- B2Al4N3As3 (P3m1): HSE06 hybrid DFT volume 13.4 Å³/atom
- InAl2N3 (Imm2): HSE06 hybrid DFT calculated smallest direct gap 3.007 eV
- Rb2MgCdF6 (Fm-3m): DFT (PBEsol) (remark: without LO-TO splitting) highest zone-center phonon frequency 491 cm-1
- titanium nitride, +1.2% [001]/[110] shear strain: HSE06 hybrid DFT calculated band gap 0.00 eV; vs experiment: unstrained TiN (rock-salt (B1), Fm-3m): band gap = 0 eV (a metal, no gap)
- ZrTiC2 (P4/mmm): HSE06 hybrid DFT density of states within about 0.2 eV of the Fermi level 0.095 states/eV per atom
- CuAu-I-type MnPd, +3% axial strain along [001] at fixed cross-section: r2SCAN meta-GGA net magnetic moment 0.00 μB/atom
- C2Br4S2 (P2_1/c): HSE06+D3(BJ) calculated band gap 3.67 eV
- Ga2NP (Pmm2): DFT (PBEsol) calculated band gap 0.00 eV
- BaPtZn2Sn (I4mm): MS0 volume 23.0 Å³/atom
- CdInPS (R3m), +2.4% [0001] uniaxial strain: DFT (PBEsol) energy relative to the unstrained cell 3.621 meV/atom, uniaxial stress, positive in tension 2.175 GPa
- Lu3ScC2Cl4 (Pm): rVV10 (remark: doubtful: it relaxed to a cell whose proportions differ from the given one's by over 8%) mean electron effective mass 0.53 m_e
- RbAg2RhF6 (R-3), (11-20) in-plane biaxial strain of +1.6%: WC calculated band gap 1.60 eV
- AgZnInSeS2 (P1): DFT (PBEsol) (remark: doubtful: it relaxed to a cell whose proportions differ from the given one's by over 8%) formation energy -0.51 eV/atom
- AgAl (P4/nmm): AM05 calculated band gap 0.00 eV
- HfPtPdCu (I-4m2): PET-OMAD-S (machine-learned potential) (remark: without LO-TO splitting) highest zone-center phonon frequency 181 cm-1
- Pb2CdSnTe4 (P4mm): WC density of states within about 0.2 eV of the Fermi level 0.122 states/eV per atom